Calculated properties

With r2SCAN+rVV10, we obtain for a (110) slab of chalcopyrite BeSnAs₂ in #122 an ionization potential (IP) of 5.15 eV.
Calculations on a (0001) slab of BaHf(BO₃)₂ in #167 with DFT (r2SCAN) yield an ionization potential (IP) of 4.19 eV.